Formula; Symmetry; Functional; Remark; Magnetic moment [μB per atom]
PbCu2Ni4V; I-4m2, #119; r2SCAN; -; 0.00
MgSO4; Pnma; HSE06; -; 0.00
AcLaB4C2; R-3m, #166; r2SCAN; -; 0.00
rocksalt sodium fluoride; -; r2SCAN+rVV10; -; 0.00
AlRbSi; P4/nmm, #129; r2SCAN+rVV10; -; 0.00
α-terbium sesquisulfide; -; r2SCAN; 4f moments left out; 0.00
silver copper sulfide; Cmcm, #63; r2SCAN; -; 0.00
Ba6Ca2La6AgW6O36; P-1; r2SCAN+U+rVV10; the magnetic order is undecided; 0.02
Y3InO6; R-3; r2SCAN; -; 0.00
KTa2W2N5; P-6m2; r2SCAN; -; 0.00
V14Ta3S32; P-3m1, #164; r2SCAN; the magnetic order is undecided; 0.31
CaLa2O6C; P-62m, #189; r2SCAN; -; 0.00
Zr3NaN3H; Pm-3m, #221; r2SCAN; -; 0.00
Ni27CsGe9Te18; P-6m2, #187; r2SCAN+rVV10; -; 0.00
chalcopyrite GaAlAs2; I-42d; HSE06; -; 0.00
Sn4In7Zn4MoSb15Br; P1, #1; r2SCANh; -; 0.09
V2Cu5CaO12; C2, #5; r2SCAN; the magnetic order is undecided; 0.03
Rh2CaO4; Pnma, #62; HSE06; -; 0.00
V4SrO9; P4/n, #85; r2SCAN+U; the magnetic order is undecided; 0.00
In2SrBa2Se6; C2/m, #12; r2SCAN+rVV10; -; 0.00
Ga8Os4Y3; Pm-3m, #221; r2SCAN; -; 0.00
Ga3AuNi4; Cmmm, #65; r2SCAN; -; 0.00
Nd2Te3O12; P-3m1, #164; HSE06; 4f moments left out; 0.00
MgC2O4; P21/c; r2SCAN; -; 0.00
germanium diiodide; Fddd, #70; r2SCAN+rVV10; -; 0.00
Nb2AlLi7O10; P-1, #2; PBE0; -; 0.00
Ga2Th2NaGe2N2; P-3m1, #164; r2SCAN; -; 0.00
Cd6TiO8; Fm-3m; HSE06; -; 0.00
HPC-bismuth(III) oxide; -; r2SCAN; -; 0.00
Ti2MnLaO6; Pmc2_1, #26; r2SCAN; -; 0.00
ThCo2La2SrO8; P4/mmm, #123; HSE06; -; 0.00
Pt3NiCs2Ge4; C222, #21; PBEsol; -; 0.00